Compound; Theory; Remark; Valence offset (film less substrate) [eV]; Conduction offset (film less substrate) [eV]
calcium molybdate (001) covered by gadolinium tantalate (001); r2SCAN+rVV10 with HSE06 band edges; 4f levels left out; 0.0959; 0.879
R-3m CdCl2(0001) on P63mc ZnO(0001)A; r2SCAN+rVV10 with HSE06 band edges; -; -1.80; 0.538
iridium triphosphide (110) covered by silver indium sulfide (110); r2SCAN+rVV10 with HSE06 band edges; -; -1.38; -0.626
MgB9N(0001) covered by lead(II) oxide (100); r2SCAN+rVV10 with HSE06 band edges; -; -1.25; -0.700
titanium cobalt antimonide (100) covered by sodium bromide (100); r2SCAN+rVV10 with HSE06 band edges; -; -3.95; -0.0127
R-3m Cs2O(10-14) on Pm-3m CsPbCl3(100); r2SCAN+rVV10 with HSE06 band edges; -; 0.559; 1.27
RbPrSe2(10-14) covered by calcium fluoride (110), coincidence cell 2; r2SCAN+rVV10 with HSE06 band edges; 4f levels left out; -5.05; 1.93
strontium manganite (100) covered by titanium dioxide (112) [I41/amd]; r2SCAN+rVV10 with HSE06 band edges; -; -0.552; 1.09
Fd-3m Ca2Ta2O7(110) on I-42d CuAlS2(110); r2SCAN+rVV10 with HSE06 band edges; -; -1.66; -1.08
Bi2Al4O9(010) covered by sodium chloride (100), coincidence cell 3; r2SCAN+rVV10 with HSE06 band edges; -; -0.138; 2.69
zinc aluminum selenide (001) covered by lithium bromide (100), coincidence cell 2; r2SCAN+rVV10 with HSE06 band edges; -; -2.19; 0.712
magnesium tungstate (11-1) covered by calcium oxide (100), coincidence cell 2; r2SCAN+rVV10 with HSE06 band edges; -; 1.11; 1.60
manganese telluride (0001) covered by indium monoselenide (0001) [P63/mmc]; r2SCAN+rVV10 with HSE06 band edges; -; -0.153; -0.0958
Pnma MoO3(100) on Pnma La2TiO5(100), fit 2; r2SCAN+rVV10 with HSE06 band edges; -; -0.0432; -1.93
copper gallium sulfide (101) covered by germanium nitride (10-10); r2SCAN+rVV10 with HSE06 band edges; -; -0.884; 0.755
Fm-3m NaCl(100) on Fm-3m MgSe(100), fit 2; r2SCAN+rVV10 with HSE06 band edges; -; -2.36; 1.79